Calculated properties

compound  symmetry  system  functional  remark  result
rhombohedral Bi2Se3  No. 166  vanadium substitutional on Bi  HSE  this method missed its lab check  highest stable charge 0.00 e; lowest stable charge -1 e
short-circuited TiN(111)/HfO2(001)/TiN(111) capacitor with a polar Pca2_1 film and Ti-terminated electrodes  -  8 cation planes thick, rock-salt TiN strained to fit the film, abrupt single-domain model, polarization counted from cubic fluorite, with 1 O added for each outermost cation at its top interface, at the top electrode  spin-polarized r2SCAN+rVV10 on geometries relaxed without spin  the same calculation in r2SCAN+rVV10 missed its lab check; includes any change in the interface's bonding  change in the electron barrier on polarization switching (pointing away from the electrode minus toward it) 0.73 eV
the gas-phase dissociation Ru(acac)2(cod) → Ru(acac)(cod) + acac  -  acac: acetylacetonato, cod: 1,5-cyclooctadiene  r2SCAN-D4//ωB97X-D3(BJ)  not checked against measurements  bond dissociation energy at 0 K 2.98 eV
the aqueous conversion of [Pb(C2H3O2)2(H2O)] (roughly square pyramidal, singlet, ligand bound by 4 carboxyl O) to [Pb(C2H3O2)2] (pyramidal, with the ion at the apex, singlet, ligand bound by 4 carboxyl O)  -  balanced by liquid water; ligand, in any protonation state: acetate  r2SCAN-D4/SMD//B3LYP-D4 with no outer waters  not checked against measurements  standard Gibbs energy change at 25 °C 3.7 kJ/mol
near-interfacial V_O in an amorphous La2O3/SiO2 bilayer, both layers amorphous  -  within a-La2O3, 6.1 Å beyond interface 1, first shell of 4 La  HSE  one site in one model  net spin moment (charge state +2) 0.00 μB; shortest distance across the vacancy, La-La (charge state +2) 4.38 Å
V_O–2F complex near the Al2O3/Ge(001) interface  -  located 0.4 Å into the amorphous Al2O3 film from interface 1, the upper (001) germanium surface  HISS  one site in one model; not checked against measurements  binding energy (positive if bound) relative to 2 free F atoms (charge 0 before and after) 8.83 eV; binding energy (positive if bound) relative to 2 free F atoms (Fermi level at the VBM of Ge) 8.83 eV; binding energy (positive if bound) relative to 2 free F atoms (Fermi level at mid-gap of Ge) 8.83 eV; binding energy (positive if bound) relative to 2 free F atoms (Fermi level at the CBM of Ge) 8.83 eV
TaN  P-62m  O migration by the interstitial mechanism, on the way O takes a site of N and pushes that atom out, in the fastest direction, within the (001) plane, under 1 bar of O2, as if the solution stayed dilute and no compound formed  r2SCAN+rVV10 + harmonic transition-state theory on rescaled r2SCAN geometries and vibrations  not checked against measurements; a lower path may have been missed; beyond the dilute limit, so only a formal value  log10 of the permeability in atoms/(m s) (100 °C) -16.4; log10 of the permeability in atoms/(m s) (400 °C) -0.8; log10 of the permeability in atoms/(m s) (800 °C) 6.5
Y atom occupying the B lattice site of a freestanding h-BN single layer  -  -  HSE  the electrons may not be bound; such values missed their lab check  transition level above valence band (0/-1) 4.75 eV; transition level relative to the vacuum level (0/-1) -1.82 eV
amorphous Si4O5N2  -  reaction Si-O + HBr → Si-Br + H-O of one molecule with one Si-O bond, at one 1.61 Å bond picked as typical, with the attacked Si bonded to 3 O and 1 N, and the leaving O to 2 Si at an angle of 149° to the bond  PBE0-D3(BJ) on r2SCAN+rVV10 geometries  barely checked against measurements; a learned potential made the glass; probably about 0.2 eV too low, to judge by coupled cluster on molecules; the attacked bond doesn't fully break  transition-state energy (relative to the free gas and the empty glass) 2.07 eV; activation barrier (from the molecule's lowest state beside the bond) 0.68 eV
amorphous In-Ga-Zn-O (In:Ga:Zn = 2:2:1)  -  O atom (neighbours Ga at 1.85 Å (which has 4 O), Ga at 1.87 Å (4 O), In at 2.05 Å (5 O)), pristine structure from quench run 8, 1 eV line broadening, absolute energy scale set by the measured peak of ZnO  LAK with a full core hole on r2SCAN geometries  such values missed their lab check; a learned potential made the glass  onset of the O K-edge absorption (where the cross-section reaches 0.25 Mb) 532.15 eV; centroid of the O K-edge absorption (over 528 to 548 eV) 539.16 eV; peak energy of the O K-edge absorption (1st of 3 peaks) 533.9 eV; peak energy of the O K-edge absorption (2nd of 3 peaks) 537.4 eV; peak energy of the O K-edge absorption (3rd of 3 peaks) 547.0 eV
Ru(Me-amd) adsorbed on Ru(10-15) precovered with 13.3 O per nm²  -  1.35 nm² cell, Me-amd: N,N'-dimethylacetamidinate  rev-vdW-DF2  the layer rearranges into a higher form than its reference, and a lower one may exist; the search may have missed a lower arrangement of the layer  net Bader charge on the adsorbate 0.99 e; work function change on adsorption -1.60 eV; highest harmonic wavenumber of the adsorbate 3058 cm-1
amorphous In-Ga-Zn-O (In:Ga:Zn = 2:1:3)  -  Zn atom (bonded to 4 O; 3.64 Å from the defect) at interstitial H (charge -1; as a hydroxyl; nearest metals Zn at 2.4 Å, Ga at 2.4 Å, In at 2.6 Å, In at 2.8 Å and Zn at 3.0 Å)  r²SCAN  such values missed their lab check; a learned potential made the glass; metals trap two of the electrons, and in HSE06 such forms are almost never as stable as charge +1; the sign means little, as η is near 1  quadrupole coupling C_Q of ⁶⁷Zn -19.9 MHz; field-gradient asymmetry η 0.92